{"formula": "Sc3Hf2TaCo6", "sg": "Cmmm", "case": "on the lattice of Sc3Hf2TaIr6", "xc": "DFT (r2SCAN)", "longitudinal speed of sound in a polycrystal [km/s]": 4.563, "transverse speed of sound in a polycrystal [km/s]": 2.750, "elastic Debye temperature [K]": 353.2}
{"formula": "BaLuTe2H", "sg": "P4/mmm", "case": "on the lattice of BaLuTe2F", "xc": "hybrid DFT (HSE06)", "longitudinal speed of sound in a polycrystal [km/s]": 3.401, "transverse speed of sound in a polycrystal [km/s]": 2.027, "elastic Debye temperature [K]": 213.3}
{"formula": "VNbFe4", "sg": "F-43m", "case": "on the lattice of VReFe4", "xc": "SevenNet-0 (machine-learned potential)", "longitudinal speed of sound in a polycrystal [km/s]": 7.858, "transverse speed of sound in a polycrystal [km/s]": 3.207, "elastic Debye temperature [K]": 482.8}
{"formula": "L12 Cu₃Ag", "xc": "EAM (force field)", "longitudinal speed of sound in a polycrystal [km/s]": 3.827, "transverse speed of sound in a polycrystal [km/s]": 1.481, "elastic Debye temperature [K]": 209.7}
{"formula": "ReSTe", "sg": "F-43m", "xc": "DFT-PBEsol", "longitudinal speed of sound in a polycrystal [km/s]": 3.963, "transverse speed of sound in a polycrystal [km/s]": 2.259, "elastic Debye temperature [K]": 270.9}
{"formula": "Ru₂RhCo₄Ni", "sg": "P4/mmm, tetragonal", "xc": "DFT-PBEsol", "longitudinal speed of sound in a polycrystal [km/s]": 6.435, "transverse speed of sound in a polycrystal [km/s]": 3.668, "elastic Debye temperature [K]": 539.1}
{"formula": "Al₃GaN₃P", "sg": "P1, triclinic", "xc": "PET-MAD-S 1.6 (machine-learned potential)", "longitudinal speed of sound in a polycrystal [km/s]": 8.660, "transverse speed of sound in a polycrystal [km/s]": 4.897, "elastic Debye temperature [K]": 696.1}
{"formula": "Fe11Si5", "sg": "Pm-3m", "xc": "MACE-MPA-0 (machine-learned potential)", "longitudinal speed of sound in a polycrystal [km/s]": 6.908, "transverse speed of sound in a polycrystal [km/s]": 3.712, "elastic Debye temperature [K]": 555.9}
{"formula": "ordered Mg₀.₅Cd₀.₅", "sg": "P4/mmm, tetragonal", "xc": "DFT (r2SCAN)", "longitudinal speed of sound in a polycrystal [km/s]": 3.423, "transverse speed of sound in a polycrystal [km/s]": 1.438, "elastic Debye temperature [K]": 175.7}
{"formula": "RuCu7", "sg": "Fm-3m", "xc": "PET-OMat-S (machine-learned potential)", "longitudinal speed of sound in a polycrystal [km/s]": 4.858, "transverse speed of sound in a polycrystal [km/s]": 2.283, "elastic Debye temperature [K]": 332.1}
{"formula": "Ti3GaC", "sg": "Pm-3m", "xc": "PET-OMat-S (machine-learned potential)", "longitudinal speed of sound in a polycrystal [km/s]": 7.129, "transverse speed of sound in a polycrystal [km/s]": 4.065, "elastic Debye temperature [K]": 552.6}
{"formula": "FeCo₂Pt₅Ni₂", "sg": "P2/m, monoclinic", "xc": "DFT-PBEsol", "longitudinal speed of sound in a polycrystal [km/s]": 4.973, "transverse speed of sound in a polycrystal [km/s]": 2.653, "elastic Debye temperature [K]": 375.1}
{"formula": "Y₄AsSb₂Se", "sg": "Imma, orthorhombic", "case": "Imma-ordered, unlike-pair fraction 62%", "xc": "DFT-PBEsol", "longitudinal speed of sound in a polycrystal [km/s]": 4.738, "transverse speed of sound in a polycrystal [km/s]": 2.765, "elastic Debye temperature [K]": 307.9}
{"formula": "Ba₂ZnMoO₆", "sg": "Fm3̄m, cubic", "xc": "PET-OMAD-S (machine-learned potential)", "longitudinal speed of sound in a polycrystal [km/s]": 5.591, "transverse speed of sound in a polycrystal [km/s]": 2.921, "elastic Debye temperature [K]": 412.0}
{"formula": "ZnTiBr₆", "sg": "Fm3̄m, cubic", "xc": "PET-MAD-S 1.6 (machine-learned potential)", "longitudinal speed of sound in a polycrystal [km/s]": 3.799, "transverse speed of sound in a polycrystal [km/s]": 1.812, "elastic Debye temperature [K]": 188.8}
{"formula": "MgIrRuFeC", "sg": "Pmmm, orthorhombic", "xc": "hybrid DFT (HSE06)", "remark": "not the ground state", "longitudinal speed of sound in a polycrystal [km/s]": 5.918, "transverse speed of sound in a polycrystal [km/s]": 3.244, "elastic Debye temperature [K]": 459.3}
{"formula": "LiTiRhSn", "sg": "F4̄3m, cubic", "xc": "MACE-MPA-0 (machine-learned potential)", "longitudinal speed of sound in a polycrystal [km/s]": 5.520, "transverse speed of sound in a polycrystal [km/s]": 2.818, "elastic Debye temperature [K]": 377.3}
{"formula": "MnFe₇", "sg": "Im3̄m, cubic", "xc": "MEAM (force field)", "longitudinal speed of sound in a polycrystal [km/s]": 5.994, "transverse speed of sound in a polycrystal [km/s]": 3.281, "elastic Debye temperature [K]": 478.4}
{"formula": "Hf₂Mn₂N", "sg": "Cmmm, orthorhombic", "xc": "DFT-PBEsol", "longitudinal speed of sound in a polycrystal [km/s]": 5.102, "transverse speed of sound in a polycrystal [km/s]": 2.917, "elastic Debye temperature [K]": 404.0}
{"formula": "KHgBr₃", "sg": "Pm3̄m, cubic", "xc": "PET-OMAD-S (machine-learned potential)", "longitudinal speed of sound in a polycrystal [km/s]": 2.805, "transverse speed of sound in a polycrystal [km/s]": 1.292, "elastic Debye temperature [K]": 134.9}
{"formula": "MnCo", "sg": "Cmmm, orthorhombic", "xc": "DFT-PBEsol", "remark": "not the ground state; doubtful", "longitudinal speed of sound in a polycrystal [km/s]": 6.367, "transverse speed of sound in a polycrystal [km/s]": 3.912, "elastic Debye temperature [K]": 588.4}
{"formula": "cubic inverse perovskite Sr₃SiO", "xc": "MACE-MPA-0 (machine-learned potential)", "longitudinal speed of sound in a polycrystal [km/s]": 4.830, "transverse speed of sound in a polycrystal [km/s]": 2.995, "elastic Debye temperature [K]": 333.1}
{"formula": "CrTa4NbSi6", "sg": "P2/m", "xc": "DFT-PBEsol", "longitudinal speed of sound in a polycrystal [km/s]": 4.904, "transverse speed of sound in a polycrystal [km/s]": 2.361, "elastic Debye temperature [K]": 313.1}
{"formula": "BaRhSi", "sg": "P2₁3, cubic", "xc": "PET-OMat-S (machine-learned potential)", "longitudinal speed of sound in a polycrystal [km/s]": 4.011, "transverse speed of sound in a polycrystal [km/s]": 1.821, "elastic Debye temperature [K]": 209.6}